With RPBE on rescaled r2SCAN geometries, we obtain for the Ta-Cl pair (Ta on Cu's site and Cl on Cu's site) in Cu in Fm-3m (108-site supercell) (remark: not checked against measurements; the interaction reaches far, so further shells and periodic images may matter; only an order of magnitude, with no vibrational entropy) an equilibrium log₁₀[c_pair/(c1 c2)] in dilute solution at 100 °C (c1 and c2 for unpaired atoms, all concentrations per host atom) of 3.0 and an equilibrium log₁₀[c_pair/(c1 c2)] in dilute solution at 400 °C (c1 and c2 for unpaired atoms, all concentrations per host atom) of 2.4.